Calculated properties

Task: estimate the DFT-HSE06 result for Sn2SbAs5 (space group Fmm2) (remark: doubtful: the cell and its end members may not have kept one structure).
Answer: mixing enthalpy with respect to Pmm2 SnSb3 and Pmm2 SnAs3 -16.86 meV atom⁻¹